Computed values

[PBEsol] Nb4W5 in I4/mmm, (100) surface, 9.6 Å film: E_surf = 3.9 J/m2
[PET-MAD-S 1.6 (machine-learned potential)] Ga3N2P in C2: ΔH_f = -0.4 eV per atom
[SevenNet-l3i5 (machine-learned potential)] Ti4SiC2As in P-6m2: ΔH_f = -0.9 eV per atom
[r2SCAN] Ti3Ag in P4/nmm, lithium substituting for silver (Li_Ag), substitution level 1/8: energy of substitution = 0.1 eV
[HSE06] BaCuP2O7 in P-1, neutral oxygen vacancy defect (Vac_O) (site 4 of 7), supercell size: 44 atoms, reference: pure elements: E_f = 4.2 eV
[LDA] NpCu2Ge2 in I4/mmm, (100) surface, 6.0 Å film: mean density of states in a window of roughly ±0.2 eV centred on E_F = 2.289 states/eV per atom, spin polarization near E_F = 78.68 %, maximum atom-resolved spin moment = 3.865 Bohr magnetons
[TM] KAs2 in C2/m, (110) surface plane, thickness t = 13.7 Å (remark: doubtful: it includes the strain energy of another functional's geometry): E_surf = 0.6 J/m2
[r2SCAN] Ba2LaRh in P4/nmm, (101) surface plane, thickness t = 12.0 Å: E_surf = 0.6 J/m2
[r2SCAN] MgTi2Nb in P4/mmm, vanadium substituting for titanium, substitution level 1/16: length of lattice vector a = 3.308 Å, c-axis length = 6.757 Å, avg. dopant–NN distance (13 neighbors) = 2.990 Å, volume change per atom = -0.746 %
[r2SCAN] Co2InSn2Pb in Cmmm: ΔH_f = 0.2 eV per atom
[r2SCAN] CaPt4Ag in F-43m, neutral H interstitial, 24-atom cell, from the pure elements: E_f = 0.3 eV
[LDA] Y2ZnIn in Fm-3m, (110) surface plane, thickness t = 5.1 Å: mean density of states in a window of roughly ±0.2 eV centred on E_F = 1.104 states/eV per atom
[PBEsol] Fe5Ni, thin film exposing the (010) face, thickness ≈ 15 Å, indexed as {110} in the underlying cubic cell (remark: not the ground state; doubtful): mean density of states in a window of roughly ±0.2 eV centred on E_F = 1.509 states/eV per atom, spin polarization near E_F = -9.76 %, maximum atom-resolved spin moment = 2.783 Bohr magnetons
[r2SCAN] orthorhombic CaZrO3, phosphorus substituting for oxygen (P_O) (4-fold site), substitution level 1/24: theoretical widest DOS gap near the Fermi level E_F = 1.822 eV, theoretical HOMO-LUMO energy gap ΔE_HL = 1.145 eV
[WC] SrWO4 in C2/c, K substituting for Sr, 1 in 4: total spin magnetic moment of the cell = 0.995 Bohr magnetons, maximum atom-resolved spin moment = 0.083 Bohr magnetons
[MS1] YScSi in I4/mmm (remark: doubtful: it includes the strain energy of another functional's geometry): ΔH_f = -0.7 eV per atom
[r2SCAN] tetragonal SrTiO3 in I4/mcm, K substituting for Ti, 1 in 8: total spin magnetic moment of the cell = 3 Bohr magnetons, maximum atom-resolved spin moment = 0.395 Bohr magnetons
[HSE06] ordered In0.5Al0.5Se in R3m, neutral selenium vacancy defect (Vac_Se) (site 2 of 2), supercell size: 28 atoms, reference: pure elements (remark: doubtful: it includes the strain energy of another functional's geometry): E_f = 2.4 eV
[DSH] ordered Hf0.5Zr0.5O2 in I41md: theoretical widest DOS gap near the Fermi level E_F = 6.979 eV, theoretical HOMO-LUMO energy gap ΔE_HL = 6.979 eV
[TM] Sb3Se4 in R-3m, neutral selenium vacancy defect (Vac_Se) (6-fold site), Se-rich limit, 49-atom supercell (remark: doubtful: it includes the strain energy of another functional's geometry): E_f = -0.9 eV
[AM05] AgGa6Sn in P4/mmm, neutral Sn vacancy, 32-atom cell: mean density of states in a window of roughly ±0.4 eV centred on E_F = 0.392 states/eV per atom
[HSE06] Ir2Zn2B in P4/mbm, (100) surface, 8.5 Å film (remark: doubtful: it includes the strain energy of another functional's geometry): E_surf = 2.4 J/m2
[HSE06+D3(BJ)] Hf2Sn2S5Se3 in P3m1, indium substituting for tin (In_Sn) (next to 3 S and 3 Se), substitution level 1/6: theoretical widest DOS gap near the Fermi level E_F = 1.204 eV, theoretical HOMO-LUMO energy gap ΔE_HL = 0.000 eV
[PBEsol] TaCo2 in Cmcm: length of lattice vector a = 4.697 Å, unit-cell parameter b = 8.136 Å, c-axis length = 7.662 Å, calculated density = 13.56 g cm⁻³, ⟨d_NN⟩ = 2.472 Å, avg. distance from Ta to its 16 NNs = 2.783 Å [experiment: TaCo2 (α, MgZn2 type, P63/mmc): density 12.73 g/cm³ (X-ray density, X-ray diffraction)]